First-principles data

formula, system, functional, remark, minimum adsorbate–surface Si–Ta distance [angstrom], shortest Si_ads–Si_surf distance [angstrom], minimum adsorbate–surface H–Ta distance [angstrom], length of the Cl–Si bond in the adsorbed state [angstrom], length of the Si–H bond in the adsorbed state [angstrom]
"SiHCl2/TaSi2(10-12) (Si termination, CH3O precoverage 7.9 nm⁻²)", cell cross-section 1.53 nm^2, rev-vdW-DF2, the surface itself rearranges; the layer rearranges into a lower form than its reference; the layer has a lower arrangement that the search missed; the search may have missed a lower arrangement of the layer; may include a further rebuilding of the surface, 2.62, 2.69, 1.83, 2.18, 1.79